First-principles data

compound & functional & remark & d-band centroid of outermost-layer Ta measured from the Fermi level [eV] \\
\hline
Al(111) with 25% of its top-layer atoms replaced by Ta & r2SCAN+rVV10 & the added element's arrangement is assumed & 0.43 \\